An O atom (bonded to 1 In and 2 Ga; to 1 In, 2 Ga and 1 Zn without the defect; 3.81 Å from the defect) at interstitial H (charge -1; as a hydroxyl; nearest metals Ga at 2.4 Å, Ga at 2.4 Å, Zn at 2.5 Å, In at 3.1 Å and In at 3.2 Å) in melt-quenched amorphous InGaZnO$_{4}$ (quench rate 3 K/ps) was studied in HSE06 on r²SCAN geometries (remark: such values missed their lab check; a learned potential made the glass; metals trap two of the electrons, and in HSE06 such forms are almost never as stable as charge +1; includes a lasting rearrangement of the glass; the sign means little, as η is near 1), where its NQCC C_Q for ¹⁷O equals 4.39 MHz.

An O atom (bonded to 2 In and 1 Ga; 2.67 Å from the defect) at interstitial H (charge -1; as H on metal; nearest metals In at 1.8 Å, In at 1.9 Å, Ga at 3.1 Å, Ga at 3.3 Å and In at 3.3 Å) in amorphous In-Ga-Zn oxide (In:Ga:Zn = 10:1:1) was studied in HSE06 on r²SCAN geometries (remark: such values missed their lab check; a learned potential made the glass; usually not the lowest form at this charge; includes a lasting rearrangement of the glass), where its NQCC C_Q for ¹⁷O equals 4.76 MHz.

An O atom (bonded to 4 In; 3.67 Å from the defect) at an O vacancy (charge 0; the missing O was bonded to 1 In and 2 Ga; nearest metals Ga at 1.6 Å, In at 1.7 Å, Ga at 2.4 Å, Zn at 2.6 Å and In at 3.4 Å) in amorphous phase of In-Ga-Zn-O with 3:1:1 cation stoichiometry was studied in HSE06 on r²SCAN geometries (remark: such values missed their lab check; a learned potential made the glass), where its NQCC C_Q for ¹⁷O equals -1.77 MHz.

An O atom (bonded to 1 In, 1 Ga and 1 Zn; 3.86 Å from the defect) at an O vacancy (charge 0; the missing O was bonded to 4 In; nearest metals In at 1.9 Å, In at 2.2 Å, In at 2.6 Å, In at 2.7 Å and Zn at 3.2 Å) in amorphous In-Ga-Zn oxide (In:Ga:Zn = 2:1:1) was studied in LAK on r²SCAN geometries (remark: such values missed their lab check; a learned potential made the glass), where its NQCC C_Q for ¹⁷O equals 3.61 MHz.